{"formula": "Ga on Al's site near the interface of Al2O3 on GaN(0001)", "case": "4.8 Å into the amorphous Al2O3 from interface 1, the Ga face, (0001), of GaN against Al2O3, at a site bonded to 4 O", "xc": "DFT-HSE06", "remark": "one site in one model; one charge is only metastable; the glass itself may hold the carrier; this method missed its lab check; includes rebonding", "E_T,vert(-1→0) − E_V(GaN) [eV]": 1.51, "reorganisation energy released in charge state 0 after vertical charge transition from -1 [eV]": 2.39, "ΔQ (0/-1) [amu^½ Å]": 6.0}
{"formula": "the 180° domain wall on (010) in polar orthorhombic (Pca21) Hf0.806Ti0.194O2", "case": "with the tetragonal pattern kept and the polar layers in register, one random arrangement of 216 sites", "xc": "r²SCAN+rVV10", "average length of the bonds formed by Hf within a ferroelectric domain [Å]": 2.140, "average length of the bonds formed by Ti within a ferroelectric domain [Å]": 2.057, "l_av(Hf), domain wall [Å]": 2.155, "l_av(Ti), domain wall [Å]": 1.998}
{"formula": "antipolar Pbca phase of HfO2 with 3.12% of anion sites occupied by N and 1.56% of O sites left vacant for charge compensation", "case": "lattice-matched to the (001) plane of the polar phase at 0% biaxial strain, in its own lowest-energy orientation, Hf32O61N2 supercell", "xc": "HSE06 on r²SCAN+rVV10 geometries", "remark": "not checked against measurements", "energy relative to the polar orthorhombic Pca2_1 film [meV per formula unit]": -11.5}
{"formula": "(101) surface of ZnF2", "case": "reaction Zn* + 2 F* + CH4(g) → Zn vacancy + ZnF(CH3)(g) + HF(g) at a top Zn atom (originally bonded to 5 F), lateral cell area of 1.32 nm²", "xc": "r²SCAN+rVV10", "remark": "this method missed its lab check on which materials etch", "energy change of the overall reaction per etched atom [eV]": 4.34}
{"formula": "Si dangling bond (backed by three C) with P in place of the Si near the interface of nitrided SiO2 on the polar faces of 4H-SiC", "case": "0.7 Å deep on the 4H-SiC side of interface 1, nitrided SiO2/Si-face 4H-SiC(0001)", "xc": "DFT-HSE06", "remark": "one site in one model; this method missed its lab check", "isotropic P-31 hyperfine coupling of the atom with the largest spin density, charge state +1 [MHz]": 933.2}
{"formula": "GaP (gallium(III) phosphide)", "case": "Sn-on-P substitution (Sn_P), charge 0, spin 1/2, about C1 symmetry, nucleus: Ga with 3 P at 2.33 to 2.34 Å and 1 Sn at 2.66 Å, 2.66 Å from the atom with the most spin", "xc": "DFT-HSE06", "remark": "the isotropic part lacks core polarization", "gallium-69 hyperfine parameter along the principal axis of weakest coupling [MHz]": 42.5, "⁶⁹Ga principal hyperfine coupling constant (second largest in magnitude) [MHz]": 43.6, "largest-magnitude principal value of the ⁶⁹Ga hyperfine tensor [MHz]": 227}
{"formula": "Ge (germanium)", "case": "vacancy–F defect pair (V_Ge–F_i), at the measured lattice, charge -1, spin 1, about Cs symmetry, nucleus: Ge with 4 Ge at 2.45 Å, 2.45 Å from the atom with the most spin, mean of 2 alike", "xc": "PBEsol on HSE06 geometries", "remark": "the ground state is unsure; probably depends on the cell's size; not a gapped ground state in this method", "spin density integrated over the atom's Voronoi cell [electrons]": 0.041}
{"formula": "clean AlN(000-1)-2×2 with Al adatoms", "case": "neutral Sc atom on Al's site, 1.00 nm² cell", "xc": "r²SCAN+rVV10", "Bader charge of the Sc atom (in an adatom's place) [e]": 1.81, "Bader charge of the Sc atom in the second atomic layer [e]": 1.98, "Bader charge of Sc in layer 4 [e]": 1.88, "QTAIM charge of the Sc atom in the sixth atomic layer [e]": 1.89}
{"formula": "dissociation of adsorbed N2O into N2* and O* on Ru(0001) bearing 1.3 hexafluoroacetylacetonate per nm²", "case": "1.59 nm² cell, hfac: hexafluoroacetylacetonate", "xc": "harmonic transition-state theory on optB88-vdW//rev-vdW-DF2", "remark": "the same calculation in rev-vdW-DF2 missed its lab check on clean surfaces' barriers", "log10 k_fwd (s⁻¹) at 200 °C": 11.7, "log10 k_fwd (s⁻¹) at 300 °C": 11.9, "log10 k_fwd (s⁻¹) at 400 °C": 12.0, "300 °C reverse rate constant per site at unit coverages, log10(k/s⁻¹)": -16.0, "log₁₀ of the reaction probability per gas-surface collision at 300 °C, without blocking by the layer": 0.0}
{"formula": "amorphous gallium zinc oxide with an atomic Ga:Zn ratio of 1:5", "case": "O atom (bonded to 2 Ga and 2 Zn; 3.19 Å from the defect) at an O vacancy (charge 0; the missing O was bonded to 1 Ga and 2 Zn; nearest metals Ga at 1.5 Å, Zn at 1.5 Å, Zn at 2.2 Å, Zn at 3.2 Å and Zn at 3.6 Å)", "xc": "DFT-r2SCAN", "remark": "such values missed their lab check; a learned potential made the glass", "¹⁷O QCC (C_Q) [MHz]": -1.93, "quadrupolar asymmetry parameter η_Q": 0.64}
{"formula": "hydroxylated wurtzite ZnO(0001), with 5.6 bridging OH per nm²", "case": "surface O atom (bonded to H and Zn, and to C of the adsorbate; donating an H bond to O; 0.6 Å above the adsorbate-free surface's top heavy atom) beside intact adsorbed HCOOH, coverage 0.92 per nm²", "xc": "r²SCAN on r²SCAN+rVV10 geometries", "remark": "the slab has an unscreened polarization field; at best metastable, as a reacted form is lower; a bond of the surface opens", "Bader effective charge of oxygen in the ground state [e]": -1.21, "Bader charge of O with the core hole (hole charge included) [e]": -0.76}
{"formula": "interstitially dissolved N at the Σ5 (210)[001] symmetric tilt GB of fcc Cu", "case": "coverage of 1 N per 0.14 nm² of grain boundary, loaded in tension perpendicular to the boundary at 0 K without Poisson contraction, 30-site bicrystal supercell with a smallest lateral dimension of 3.6 Å and boundaries separated by 12 Å, strain referenced to the pristine bicrystal's length", "xc": "DFT-r2SCAN", "remark": "not fully relaxed", "largest void radius at 36% strain (measured to the nearest nucleus) [Å]": 2.6, "peak sideways sliding between neighbouring atoms at ε = 36% [Å]": 3.8}
{"formula": "amorphous SiO2 surface at a coverage of 4.1 OH per nm²", "case": "C atom (in C2H5OSb; bonded to 3 H and C) of the adsorbed product of the step O-H* + O-Sb(OEt)2* → (O)2Sb(OEt)* + EtOH (earlier: Sb(OEt)3 binds at O-H and loses OEt as EtOH), surface coverage 0.69 nm⁻²", "xc": "HSE06 ΔSCF on r²SCAN+rVV10 geometries", "remark": "its lab check passed, but had no case like this; one small patch, and a learned potential made the glass; the surface is metastable, as it has a lower form; the product may have lower forms; less sure, as electrons probably drifted into a level that the hole pulls down", "C 1s core-level binding energy (CLBE, from the surface's pre-adsorption vacuum level, aligned to one measured peak) [eV]": 290.23}
{"formula": "cubic BAs", "sg": "F-43m", "case": "interstitial Ti, charge +1, 3 unpaired electrons, no free-carrier scattering", "xc": "HSE06 (partly with r²SCAN force constants) + T-matrix and Boltzmann transport", "remark": "the same calculation in r2SCAN missed its lab check on dopants that give free carriers; leaves out scattering by the defect's spin or reorientation", "lattice heat conductivity for 1 × 10¹⁷ defects per cubic centimetre at 300 K [W/m-K]": 1560, "k_L (300 K, defect conc. 1e18 cm⁻³) [W/m-K]": 1150, "κ_L at 300 K with 1 × 10¹⁹ defects/cm³ [W/m-K]": 430, "lattice heat conductivity for 1 × 10²⁰ defects per cubic centimetre at 300 K [W/m-K]": 139, "300 K lattice thermal conductivity at a defect density of 1E21 cm-3 [W/m-K]": 58.0}
{"formula": "(-111) face of monoclinic-phase ZrO2 hydroxylated to 2.3 terminal and 2.3 bridging OH nm⁻² with 2.3 coadsorbed H2O nm⁻²", "case": "Hf atom (in C9H24HfN3; bonded to 3 N, and to 3 O of the surface) of the adsorbed product of the step O-H* + Hf(NEtMe)4 → O-Hf(NEtMe)3* + HNEtMe, surface coverage 0.75 nm⁻²", "xc": "r²SCAN ΔSCF on r²SCAN+rVV10 geometries", "remark": "its lab check passed, but had no case like this; its calibration, in a metal, may not carry over; the product may have lower forms; less sure for a transition metal in a compound", "Hf 4f7/2 core-level binding energy (CLBE, from the surface's pre-adsorption vacuum level, aligned to one measured peak) [eV]": 20.50}
{"formula": "clean GaAs(110) surface", "case": "etch step *GaF + F2(g) → *GaF-F + F (on 1 As), where F is shared with Ga (F2 splitting its F-F bond; once the site has reacted with 1 F2), periodic slab with a lateral area of 1.35 nm²", "xc": "HSE06-D3(BJ)//r²SCAN+rVV10", "remark": "its k-points omit Γ, so the gap may be too wide; the molecule first splits at other atoms; the saddle covers only a later part of the step", "calculated transition-state bandgap of the thin slab with surface states [eV]": 2.02}